First-principles data

compound & symmetry & method & volume [Å³/atom] \\
\hline
tantalum silicide TaSi & No. 62 & DFT-PBEsol & 15.0 \\
Pt2Ni5Ga2 & C2/m & MACE-MPA-0 (machine-learned potential) & 12.6 \\
lanthanum gallium silicide La2GaSi5 & No. 38 & DFT-PBEsol & 19.5 \\
Ba-Pd-Ag-In compound BaPdAg2In4 & No. 166 & PET-MAD-S 1.6 (machine-learned potential) & 24.5 \\
GaAl5P3Sb3 & No. 25 & TM & 24.1 \\
titanium vanadium nitride TiVN & No. 156 & PET-OMat-S (machine-learned potential) & 11.5 \\
SiGe3C4 & No. 38 & PET-OMat-S (machine-learned potential) & 12.3 \\
LiAgPb2Te2F2 & No. 115 & DFT (r2SCAN) & 22.4 \\
niobium tungsten platinum silicide NbW2Pt2Si6 & No. 8 & DFT (r2SCAN) & 14.5 \\
HfZrS2Te2 & P2/m & rVV10 & 27.4 \\
Ni2Cu & C2/c & PET-OMat-S (machine-learned potential) & 11.1 \\
ZrAg2In & Fm-3m & DFT (r2SCAN) & 19.3 \\
vanadium gallium carbide V3GaC & No. 63 & SevenNet-l3i5 (machine-learned potential) & 12.1 \\
Ta-W compound Ta3W & No. 123 & DFT (r2SCAN) & 17.4 \\
barium palladium germanide Ba3Pd2Ge4 & No. 12 & DFT (r2SCAN) & 27.2 \\
Hf3Zr3GeSi2 & No. 189 & PET-MAD-S 1.6 (machine-learned potential) & 19.5 \\